Calculated properties

Crystal  Space group  Functional  Result
Hf₃Co₂Cu  No. 123  GGA-PBEsol  elastic constant C33 240.6 GPa; elastic constant C44 51.48 GPa; Poisson's ratio (Hill average) 0.348; longitudinal speed of sound in a polycrystal 4.326 km/s; transverse speed of sound in a polycrystal 2.089 km/s; elastic Debye temperature 280.6 K
Sc₄Ru₂PdGa  No. 166  GGA-PBEsol  elastic constant C33 212.5 GPa; elastic constant C44 45.74 GPa; Poisson's ratio (Hill average) 0.340; longitudinal speed of sound in a polycrystal 5.336 km/s; transverse speed of sound in a polycrystal 2.627 km/s; elastic Debye temperature 343.4 K
Ba₄LaO₅  No. 79  GGA-PBEsol  elastic constant C33 118.6 GPa; elastic constant C44 36.26 GPa; Poisson's ratio (Hill average) 0.285; longitudinal speed of sound in a polycrystal 4.457 km/s; transverse speed of sound in a polycrystal 2.442 km/s; elastic Debye temperature 300.3 K
Fr₃Cu₃Sb₂  No. 166  GGA-PBEsol  elastic constant C33 38.28 GPa; elastic constant C44 7.86 GPa; highest zone-centre vibration of the computed cell 248.6 cm⁻¹; Poisson's ratio (Hill average) 0.362; longitudinal speed of sound in a polycrystal 1.989 km/s; transverse speed of sound in a polycrystal 0.924 km/s
Au₂AgAl  No. 123  GGA-PBEsol  elastic constant C33 151.8 GPa; elastic constant C44 59.81 GPa; Poisson's ratio (Hill average) 0.402
Zr₆Ga₂P  No. 189  GGA-PBEsol  elastic constant C33 196.2 GPa; elastic constant C44 68.83 GPa; highest zone-centre vibration of the computed cell 377.3 cm⁻¹; Poisson's ratio (Hill average) 0.281; longitudinal speed of sound in a polycrystal 5.596 km/s; transverse speed of sound in a polycrystal 3.088 km/s
HfAg4Zn5  P4/mmm  GGA-PBEsol  elastic constant C33 133.0 GPa; elastic constant C44 73.94 GPa; Poisson's ratio (Hill average) 0.352; longitudinal speed of sound in a polycrystal 4.106 km/s; transverse speed of sound in a polycrystal 1.964 km/s; elastic Debye temperature 263.3 K
La₂CuZnSi₂  No. 187  GGA-PBEsol  elastic constant C33 104.4 GPa; elastic constant C44 49.13 GPa; Poisson's ratio (Hill average) 0.269; longitudinal speed of sound in a polycrystal 4.922 km/s; transverse speed of sound in a polycrystal 2.766 km/s; elastic Debye temperature 330.7 K
Sc₄AlN₃  No. 194  GGA-PBEsol  elastic constant C33 284.2 GPa; elastic constant C44 98.75 GPa; Poisson's ratio (Hill average) 0.202
Sc2AlN  P63/mmc  HSEsol  elastic constant C33 250.7 GPa; elastic constant C44 86.86 GPa; Poisson's ratio (Hill average) 0.202
YTi₂Rh₂  No. 139  GGA-PBEsol  elastic constant C33 180.3 GPa; elastic constant C44 32.94 GPa; Poisson's ratio (Hill average) 0.393; longitudinal speed of sound in a polycrystal 5.052 km/s; transverse speed of sound in a polycrystal 2.123 km/s; elastic Debye temperature 270.1 K
Rb₂NbCl₄Br₂  No. 139  vdW-DF-cx  elastic constant C33 29.63 GPa; elastic constant C44 13.86 GPa; Poisson's ratio (Hill average) 0.264; longitudinal speed of sound in a polycrystal 2.998 km/s; transverse speed of sound in a polycrystal 1.698 km/s; elastic Debye temperature 185.0 K